Calculated properties

Nb₃ReS₈ in R3m was studied in r²SCAN+D3(BJ), where its density equals 5.336 g/cm³, its mean distance to the nearest neighbour equals 2.416 Å, its lattice constant a equals 6.550 Å, its lattice constant c equals 18.12 Å and its mean distance from the Re site to its 6 nearest neighbours equals 2.403 Å.
Within MACE-MPA-0 (machine-learned potential), Pt₂Si in I4/mmm (shear strain of +5.4% between the [110] and [001] directions) (remark: doubtful) is found to have a lowest optical phonon at the zone centre (negative if imaginary) of 148.2 cm⁻¹.
Within B3LYP, MgZnO2 in P-4m2 (+2% biaxial strain in the (001) plane, other dimensions held) is found to have a calculated band gap of 3.75 eV. Measurements on Mg0.5Zn0.5O (alloy) find a band gap of 4.5 eV (film, metastable solid solution).
Within vdW-DF2, ordered Cd₀.₂₅Hg₀.₂₅Zn₀.₅Te in P4̄2m is found to have a volume of 36.1 Å³ per atom.
Within DFT (r2SCAN), Cd₄S₅Te₂Zn₃ in R3m ((0001) biaxial strain, ε = -1%) is found to have a strain normal to the (0001) plane of 0.708 %.
Si2GeS6 in Fdd2 was studied in DFT (LDA) (remark: doubtful: it includes the strain energy of another functional's geometry), where its energy of formation equals -0.61 eV per atom.
Within DFT (LDA), Ga₂HfPt₄Y in P6̄m2 is found to have a density of states within about 0.2 eV of the Fermi level of 0.482 states/eV per atom.
Within r²SCAN+D3(BJ)+SOC, AgAl₇ in Cmmm (using the CuAl₇ cell parameters) is found to have a density of states within about 0.2 eV of the Fermi level of 0.300 states/eV per atom.
Within SCAN+rVV10, GaTiZr₂ in P4/mmm is found to have a volume of 18.8 Å³ per atom.
Mg4IrAuSn2 in P-6m2 was studied in HISS, where its density of states within about 0.2 eV of the Fermi level equals 0.184 states/eV per atom.
Within hybrid DFT (HSE06), CuRh2 in I4/mmm is found to have a density of states within about 0.2 eV of the Fermi level of 0.892 states/eV per atom and a mean Fermi velocity of 4.149 10⁵ m/s.
Within HISS, Ta₅V in Cmmm is found to have a calculated band gap of 0.00 eV.